Simulation summary

1. oxygen vacancy (V_O) in amorphous InGaZnO<sub>4</sub> quenched at 270 K/ps, 168-atom sample no. 5: r²SCAN (remark: a learned potential made the glass; not checked against measurements) average relative energy across all O sites, each only locally relaxed, with the most stable configuration found as zero, charge +2 1.02 eV, standard deviation of the energy over all O sites at charge +2, each only locally relaxed 0.62 eV